Simulation summary

Formula & System & Functional & Remark & per-cell infrared absorption intensity for light polarized normal to the surface [km/mol] \\
\hline
otherwise H-covered Si(110) & band of the symmetric Si-H stretch of SiH2 bonded to Cl and Ge (one mode per cell) at the reacting site after the step SiH2Cl2(g) → SiH2Cl* + Cl* (at two bonded surface atoms (bare Ge and bare Ge)), 1.3 nm² cell & rev-vdW-DF2 & not checked against measurements; the product may have lower forms & 3.3 \\